Simulation summary

Within r²SCAN + spin-orbit coupling, hole-type charge carriers in Ag2CuTaTe4 (P-42m, no. 111) is found to have a highest power factor normalised by the relaxation time at 300 K with a Seebeck coefficient of magnitude no less than 100 microvolts per K of 5.1 ×10¹⁰ W/(m K² s).
Electron carriers in SnSe2 (R-3m, no. 166) was studied in r²SCAN + spin-orbit coupling (remark: The undoped crystal's own electrons and holes change the coefficient by 10 μV/K or more up to 10¹⁸ per cm³ at 600 K and up to 10¹⁹ at 900 K, and the second set's often at heavier doping and lower temperature too. Those values hang on the gap, and on giving electrons and holes the same relaxation time. r2SCAN usually makes a gap too narrow. HSE06 gives these bands a gap of 0.95 eV), where its maximum PF/τ at 300 K equals 8.5 ×10¹⁰ W/(m K² s), its maximum PF/τ at 600 K equals 23 ×10¹⁰ W/(m K² s) and its maximum PF/τ at 900 K equals 41 ×10¹⁰ W/(m K² s).
Hole-type charge carriers in AgCuCdGeSe4 (I-4, no. 82) was studied in HSE06 + spin-orbit coupling, where its maximum PF/τ at 300 K equals 10 ×10¹⁰ W/(m K² s), its maximum PF/τ at 600 K equals 35 ×10¹⁰ W/(m K² s) and its maximum PF/τ at 900 K equals 64 ×10¹⁰ W/(m K² s).
Within HSE06 + spin-orbit coupling, electrons in AgScS2 (P-3m1) is found to have a maximum PF/τ at 300 K of 12 ×10¹⁰ W/(m K² s), a maximum PF/τ at 600 K of 35 ×10¹⁰ W/(m K² s) and a maximum PF/τ at 900 K of 68 ×10¹⁰ W/(m K² s).
Within r²SCAN + spin-orbit coupling, hole-type charge carriers in Cu2O3 (Fdd2, no. 43) (remark: The undoped crystal's own electrons and holes change the coefficient by 10 μV/K or more up to 10¹⁸ per cm³ at 300 K, up to 10²⁰ at 600 K and up to 10²¹ at 900 K, and the second set's often at heavier doping and lower temperature too. Those values, of which some even have their sign reversed, hang on the gap, and on giving electrons and holes the same relaxation time. r2SCAN usually makes a gap too narrow. HSE06 gives these bands a gap of 1.52 eV; The holes are so heavy that they may hop rather than move in bands, which the calculation assumes) is found to have a maximum PF/τ at 300 K of 21 ×10¹⁰ W/(m K² s), a maximum PF/τ at 600 K of 20 ×10¹⁰ W/(m K² s) and a maximum PF/τ at 900 K of 4.5 ×10¹⁰ W/(m K² s).
Hole-type charge carriers in half-Heusler HfRhSb was studied in r²SCAN + spin-orbit coupling (remark: The undoped crystal's own electrons and holes change the coefficient by 10 μV/K or more up to 10¹⁸ per cm³ at 900 K, and the second set's often at heavier doping and lower temperature too. Those values hang on the gap, and on giving electrons and holes the same relaxation time. HSE06 gives these bands a gap of 1.44 eV), where its maximum PF/τ at 300 K equals 15 ×10¹⁰ W/(m K² s), its maximum PF/τ at 600 K equals 39 ×10¹⁰ W/(m K² s) and its maximum PF/τ at 900 K equals 71 ×10¹⁰ W/(m K² s).
Within r²SCAN + spin-orbit coupling, hole-type charge carriers in Ag2GeTe2S (Cmc2_1, no. 36) (remark: The undoped crystal's own electrons and holes change the coefficient by 10 μV/K or more up to 10¹⁸ per cm³ at 300 K, up to 10¹⁹ at 600 K and up to 10²⁰ at 900 K, and the second set's often at heavier doping and lower temperature too. Those values, of which some even have their sign reversed, hang on the gap, and on giving electrons and holes the same relaxation time. r2SCAN usually makes a gap too narrow. HSE06 gives these bands a gap of 0.62 eV) is found to have a maximum PF/τ at 300 K of 6.7 ×10¹⁰ W/(m K² s), a maximum PF/τ at 600 K of 20 ×10¹⁰ W/(m K² s) and a maximum PF/τ at 900 K of 31 ×10¹⁰ W/(m K² s).
Within HSE06 + spin-orbit coupling, electron carriers in K2NaAlP2 (Ibam, no. 72) is found to have a maximum PF/τ at 300 K of 7.5 ×10¹⁰ W/(m K² s), a maximum PF/τ at 600 K of 23 ×10¹⁰ W/(m K² s) and a maximum PF/τ at 900 K of 40 ×10¹⁰ W/(m K² s).
Electron carriers in MgNiF6 (R-3, no. 148) was studied in r²SCAN+U + spin-orbit coupling (remark: The electrons are so heavy that they may hop rather than move in bands, which the calculation assumes), where its maximum PF/τ at 300 K equals 14 ×10¹⁰ W/(m K² s), its maximum PF/τ at 600 K equals 12 ×10¹⁰ W/(m K² s) and its maximum PF/τ at 900 K equals 8.7 ×10¹⁰ W/(m K² s).
Within r²SCAN + spin-orbit coupling, electron carriers in Ca2AgSi3 (Fmmm, no. 69) (remark: The undoped crystal's own electrons and holes change the coefficient by 10 μV/K or more up to 10²⁰ per cm³ at 300 K, up to 10²¹ at 600 K and up to 10²¹ at 900 K, and the second set's often at heavier doping and lower temperature too. Those values hang on the overlap, and on giving electrons and holes the same relaxation time. r2SCAN can close a real gap. HSE06 gives these bands no gap) is found to have a maximum PF/τ at 300 K of 0.98 ×10¹⁰ W/(m K² s), a maximum PF/τ at 600 K of 4.8 ×10¹⁰ W/(m K² s) and a maximum PF/τ at 900 K of 10 ×10¹⁰ W/(m K² s).
Within r²SCAN + spin-orbit coupling, electron carriers in Sn3O4 (Pbam, no. 55) is found to have a maximum PF/τ at 300 K of 25 ×10¹⁰ W/(m K² s), a maximum PF/τ at 600 K of 53 ×10¹⁰ W/(m K² s) and a maximum PF/τ at 900 K of 77 ×10¹⁰ W/(m K² s).
Within HSE06 + spin-orbit coupling, hole-type charge carriers in KInP2S7 (C2, no. 5) is found to have a maximum PF/τ at 300 K of 12 ×10¹⁰ W/(m K² s), a maximum PF/τ at 600 K of 17 ×10¹⁰ W/(m K² s) and a maximum PF/τ at 900 K of 19 ×10¹⁰ W/(m K² s).
Within HSE06 + spin-orbit coupling, hole-type charge carriers in CdZnGe2As4 (I-4, no. 82) is found to have a highest power factor normalised by the relaxation time at 300 K with a Seebeck coefficient of magnitude no less than 100 microvolts per K of 6.0 ×10¹⁰ W/(m K² s) and a highest power factor normalised by the relaxation time at 600 K with a Seebeck coefficient of magnitude no less than 100 microvolts per K of 27 ×10¹⁰ W/(m K² s).
Hole-type charge carriers in Rb2O2 (Immm, no. 71) was studied in r²SCAN + spin-orbit coupling, where its maximum PF/τ at 300 K equals 6.6 ×10¹⁰ W/(m K² s), its maximum PF/τ at 600 K equals 16 ×10¹⁰ W/(m K² s) and its maximum PF/τ at 900 K equals 22 ×10¹⁰ W/(m K² s).
Within r²SCAN + spin-orbit coupling, hole-type charge carriers in Sb2AsS2 (C2/m, no. 12) (remark: The undoped crystal's own electrons and holes change the coefficient by 10 μV/K or more up to 10¹⁸ per cm³ at 600 K and up to 10¹⁹ at 900 K, and the second set's often at heavier doping and lower temperature too. Those values, of which some even have their sign reversed, hang on the gap, and on giving electrons and holes the same relaxation time. r2SCAN usually makes a gap too narrow. HSE06 gives these bands a gap of 0.59 eV) is found to have a maximum PF/τ at 300 K of 2.7 ×10¹⁰ W/(m K² s), a maximum PF/τ at 600 K of 7.5 ×10¹⁰ W/(m K² s) and a maximum PF/τ at 900 K of 14 ×10¹⁰ W/(m K² s).
Within r²SCAN + spin-orbit coupling, holes in CdAl4P4Se (R3m) is found to have a highest power factor normalised by the relaxation time at 300 K with a Seebeck coefficient of magnitude no less than 100 microvolts per K of 2.7 ×10¹⁰ W/(m K² s) and a highest power factor normalised by the relaxation time at 600 K with a Seebeck coefficient of magnitude no less than 100 microvolts per K of 12 ×10¹⁰ W/(m K² s).
Within r²SCAN + spin-orbit coupling, electrons in Ge3Si13 (P1) (remark: The undoped crystal's own electrons and holes change the coefficient by 10 μV/K or more up to 10¹⁹ per cm³ at 900 K, and the second set's often at heavier doping and lower temperature too. Those values hang on the gap, and on giving electrons and holes the same relaxation time. r2SCAN usually makes a gap too narrow. HSE06 gives these bands a gap of 1.07 eV) is found to have a maximum PF/τ at 300 K of 16 ×10¹⁰ W/(m K² s), a maximum PF/τ at 600 K of 38 ×10¹⁰ W/(m K² s) and a maximum PF/τ at 900 K of 63 ×10¹⁰ W/(m K² s).
Within HSE06 + spin-orbit coupling, electron carriers in Ca3PbH2 (Cmcm, no. 63) is found to have a maximum PF/τ at 300 K of 3.1 ×10¹⁰ W/(m K² s), a maximum PF/τ at 600 K of 8.3 ×10¹⁰ W/(m K² s) and a maximum PF/τ at 900 K of 14 ×10¹⁰ W/(m K² s).
Within HSE06 + spin-orbit coupling, electron carriers in CaSn2F6 (P-1, no. 2) is found to have a highest power factor normalised by the relaxation time at 300 K with a Seebeck coefficient of magnitude no less than 100 microvolts per K of 7.2 ×10¹⁰ W/(m K² s).
Within r²SCAN + spin-orbit coupling, hole-type charge carriers in In3AlAs4 (P-43m, no. 215) (remark: The undoped crystal's own electrons and holes change the coefficient by 10 μV/K or more up to 10¹⁸ per cm³ at 900 K, and the second set's often at heavier doping and lower temperature too. Those values hang on the gap, and on giving electrons and holes the same relaxation time. r2SCAN usually makes a gap too narrow. HSE06 gives these bands a gap of 0.93 eV) is found to have a maximum PF/τ at 300 K of 9.0 ×10¹⁰ W/(m K² s), a maximum PF/τ at 600 K of 33 ×10¹⁰ W/(m K² s) and a maximum PF/τ at 900 K of 66 ×10¹⁰ W/(m K² s).
Electron carriers in InAlN2 (Pna2_1, no. 33) was studied in r²SCAN + spin-orbit coupling, where its maximum PF/τ at 300 K equals 1.9 ×10¹⁰ W/(m K² s), its maximum PF/τ at 600 K equals 5.2 ×10¹⁰ W/(m K² s) and its maximum PF/τ at 900 K equals 9.3 ×10¹⁰ W/(m K² s).
Electron carriers in cubic perovskite RbPbCl3 (Pm-3m, no. 221) was studied in r²SCAN + spin-orbit coupling, where its highest power factor normalised by the relaxation time at 900 K with a Seebeck coefficient of magnitude no less than 100 microvolts per K equals 9.5 ×10¹⁰ W/(m K² s).
Electron carriers in C6H4CuN5 (P-1, no. 2) was studied in HSE06 + spin-orbit coupling (remark: The electrons are so heavy that they may hop rather than move in bands, which the calculation assumes), where its maximum PF/τ at 300 K equals 5.9 ×10¹⁰ W/(m K² s), its maximum PF/τ at 600 K equals 6.6 ×10¹⁰ W/(m K² s) and its maximum PF/τ at 900 K equals 7.2 ×10¹⁰ W/(m K² s).
Electron carriers in rhombohedral KNbO3 was studied in HSE06 + spin-orbit coupling, where its maximum PF/τ at 300 K equals 20 ×10¹⁰ W/(m K² s), its maximum PF/τ at 600 K equals 59 ×10¹⁰ W/(m K² s) and its maximum PF/τ at 900 K equals 97 ×10¹⁰ W/(m K² s).